According to DFT-PBEsol, the band of the torsion of NH2 bonded to Al (mixed with the rock of NH2 bonded to Al; wag of NH2 bonded to Al; one mode per cell) on AlN(10-10) with all Al on-top sites singly occupied by NH2 and all N on-top sites by H (computational cell 0.9 nm² in area) has a harmonic wavenumber of 611 cm-1.
According to RPBE at r2SCAN's lattice, the magnesium–nitrogen complex (Mg_Hf–N_O) in monoclinic HfO2 (charge +2, at a 3-fold site of O, C1 symmetry, local vibrational mode: the highest of 2, mainly a stretch of O-N) (remark: its lab check passed, but had no case like this) has a harmonic wavenumber of 1133 cm-1.
According to DFT (r2SCAN), the carbon–hydrogen complex (C_Si–H_i) in 4H-SiC (4H polytype, charge 0, Cs symmetry, local vibrational mode: the 4th highest of 5, mostly of atoms other than the defect's H and C, in a phonon gap) (remark: its lab check passed, but had no case like this) has a harmonic wavenumber of 695 cm-1, a harmonic wavenumber (¹³C in place of ¹²C at the defect's C) of 694 cm-1 and a harmonic wavenumber (¹³C in place of ¹²C at a C 1.58 Å from the defect's C) of 680 cm-1.
According to PBEsol at r2SCAN's lattice, C on Al's site next to C on Al's site in alpha-Al2O3 (R-3c) (charge -4, C1 symmetry, local vibrational mode: the highest of 5, shared by the defect's C and C) (remark: its lab check passed, but had no case like this) has a harmonic wavenumber of 1821 cm-1.
At the DFT (r2SCAN) level, the phosphorus–phosphorus complex (P_Si–P_Si) in beta-Si3N4 (P63/m) (charge 0, Cs symmetry, local vibrational mode: the 3rd highest of 4, in a phonon gap) (remark: its lab check passed, but had no case like this) shows a harmonic wavenumber of 807 cm-1.
According to HSE06 at r2SCAN's lattice, the vacancy–hydrogen complex (V_Hf–H_i) in ordered Hf0.5Zr0.5O2 (Pc) (polar orthorhombic phase, Hf and Zr in alternate (001) planes, charge -3, C1 symmetry, local vibrational mode: the highest of 2, mainly a stretch of O-H) has a harmonic wavenumber of 3784 cm-1.
At the RPBE at r2SCAN's lattice level, oxygen-site nitrogen (N_O) in HfSiO4 (I41/amd) (charge -1, Cs symmetry, local vibrational mode: the 2nd highest of 2, in a phonon gap) (remark: its lab check passed, but had no case like this; may lie within the host's longitudinal optical band) shows a harmonic wavenumber of 688 cm-1.
According to PBEsol at r2SCAN's lattice, an interstitial carbon atom (C_i) in monoclinic ZrO2 (P21/c) (charge +4, C1 symmetry, local vibrational mode: the highest of 4) (remark: its lab check passed, but had no case like this; the structure may be metastable in r2SCAN) has a harmonic wavenumber of 1491 cm-1.
At the DFT (r2SCAN) level, the hydrogen–hydrogen complex (H_i–H_i) in monoclinic Ga2O3 (charge 0, Cs symmetry, local vibrational mode: the 2nd highest of 4, mainly a rattling of the whole H2 molecule) (remark: the structure may be metastable in r2SCAN) shows a harmonic wavenumber of 1142 cm-1 and a harmonic wavenumber (D in place of H at both of the defect's H) of 834 cm-1.
According to HSE06 at r2SCAN's lattice, the carbon–oxygen complex (C_i–O_i) in diamond cubic Si (charge 0, Cs symmetry, local vibrational mode: the 2nd highest of 5) has a harmonic wavenumber (64-site cell, one k-point) of 873 cm-1.
According to ωB97X-D3(BJ), gaseous MoF(OH)⁺ (quartet, cation of: fluoro(hydroxo)molybdenum) has a harmonic wavenumber (mode 1 of 6 in ascending order) of 140 cm-1, a harmonic wavenumber (mode 2 of 6 in ascending order) of 486 cm-1, a harmonic wavenumber (mode 3 of 6 in ascending order) of 625 cm-1, a harmonic wavenumber (mode 4 of 6 in ascending order) of 759 cm-1, a harmonic wavenumber (mode 5 of 6 in ascending order) of 871 cm-1 and a harmonic wavenumber (mode 6 of 6 in ascending order) of 3767 cm-1.
According to r2SCAN+rVV10, the band of the Si-O stretch of OH bonded to Si (mixed with the motion of the slab's own bonds; the higher in wavenumber of 2 such; 2 modes per cell) at the reacting site after the step O-H* + Hf(NEtMe)4 → O-Hf(NEtMe)3* + HNEtMe on amorphous SiO2 with 4.1 OH/nm² (computational cell 1.5 nm² in area) (remark: such values missed their lab check in r2SCAN+rVV10; one small patch, and a learned potential made the glass; the product may have lower forms) has a harmonic wavenumber (intensity-weighted mean) of 980 cm-1 and a harmonic wavenumber with D in place of H of 973 cm-1.
At the ωB97X-D3(BJ) level, gaseous RhO2⁺ (singlet, cation of: rhodium dioxide) shows a harmonic wavenumber (mode 1 of 3 in ascending order) of 202 cm-1, a harmonic wavenumber (mode 2 of 3 in ascending order) of 829 cm-1 and a harmonic wavenumber (mode 3 of 3 in ascending order) of 861 cm-1.
At the RPBE level, the nitrogen–hydrogen complex (N_S–H_i) in 2H-MoS2 (2H polytype, at the measured lattice, charge 0, C3v symmetry, local vibrational mode: the 2nd highest of 5, a bend or wag of H across its bond to N, 2-fold degenerate) shows a harmonic wavenumber of 866 cm-1.
At the rev-vdW-DF2 level, the band of the antisymmetric deformation of SiH3 bonded to Si (2 modes per cell) at the reacting site after the step Si2H6(g) → Si2H5* + H* (at two bonded surface atoms (bare Ge and bare Ge)) on otherwise hydrogen-terminated Ge(110) surface (computational cell 1.4 nm² in area) (remark: the product may have lower forms) shows a harmonic wavenumber (intensity-weighted mean) of 904 cm-1.
According to r2SCAN+rVV10, the band of the antisymmetric Ti-N stretch of NH bonded to three Ti (mixed with the skeletal bend at NH bonded to three Ti; 6 modes per cell) on TiN(111), with a full layer of NH in the places of the next N (0.9 nm² cell) (remark: such values missed their lab check in r2SCAN+rVV10; an idealized termination; less sure, as it couples to atoms that were held) has a harmonic wavenumber (intensity-weighted mean) of 405 cm-1 and a harmonic wavenumber with D in place of H of 414 cm-1.